Computed values

Q: What does PBEsol on HSE06 geometries give for a defect pair of a substitutional chlorine impurity at the oxygen site and a substitutional lithium impurity at the gallium site in beta-gallium sesquioxide (space group C2/m) (charge 0, spin 1/2, on the Ga site with 4 O at a mean 1.84 Å and the O site with 3 Ga at a mean 1.91 Å, about C1 symmetry, nucleus: Cl with 1 Li at 2.27 Å and 2 Ga at 2.33 to 2.35 Å, part of the defect, 3.01 Å from the atom with the most spin) (remark: the isotropic part lacks core polarization; in a test radical the isotropic part was over 25% off the all-electron value)?
A: The ³⁵Cl isotropic hyperfine coupling constant is 2.62 MHz and the A_aniso(³⁵Cl) (A∥ = A_iso + 2A_aniso) is 4.65 MHz.

Q: What does hybrid DFT (HSE06) give for a defect pair of a substitutional calcium impurity at the aluminum site and a substitutional chlorine impurity at the oxygen site in alpha-aluminum(III) oxide (charge +2, spin 1, about C1 symmetry, nucleus: Cl with 3 Al at 2.14 to 2.25 Å and 1 Ca at 2.50 Å, part of the defect, 6.03 Å from the atom with the most spin) (remark: the isotropic part lacks core polarization; in a test radical the isotropic part was over 25% off the all-electron value)?
A: The ³⁵Cl isotropic hyperfine coupling constant is 0.73 MHz and the A_aniso(³⁵Cl) (A∥ = A_iso + 2A_aniso) is 0.88 MHz.